| Formula | Case | Theory | Remark | Result |
|---|---|---|---|---|
| ligand-exchange pathway from WF6 + SiCl4 to WClF5 + SiCl3F in the gas phase | - | transition-state theory with Eckart tunneling on PW6B95-D3(BJ)//ωB97X-D3(BJ) | not checked against measurements | log10 of the high-pressure-limit rate constant (cm³ molecule⁻¹ s⁻¹) at 100 °C -32.8; log10 of the high-pressure-limit rate constant (cm³ molecule⁻¹ s⁻¹) at 200 °C -28.9; log10 of the high-pressure-limit rate constant (cm³ molecule⁻¹ s⁻¹) at 300 °C -26.4; log10 of the high-pressure-limit rate constant (cm³ molecule⁻¹ s⁻¹) at 400 °C -24.6 |
| bare RuAl(110) | Si atom (in H4NSi3; bonded to H and N, and to 2 Ru and Al of the surface) of reacted trisilylamine (split into H4NSi3 (on Al and Ru) and 5 × H (on Ru)), coverage 1.00 per nm² | r2SCAN on r2SCAN+rVV10 geometries | other products may be lower | net Bader charge of the silicon atom in the ground state 1.76 e; q_Bader(Si) with the core hole (hole charge included) 0.82 e; adsorbate's uptake of Bader electrons in response to core ionisation (overstates the charge transfer) 1.54 |